Calculated properties

Rb₂IrO₂F₄ [No. 12], sulfur substitutional on oxygen, 1 of 8 replaced; DFT (PBEsol); mean density of states in a window of roughly ±0.4 eV centred on E_F: 0.377 states/eV per atom; degree of spin polarisation around E_F: 56.48 %; total magnetic moment per cell: 4 μB; largest local spin magnetic moment μ_spin: 0.343 μB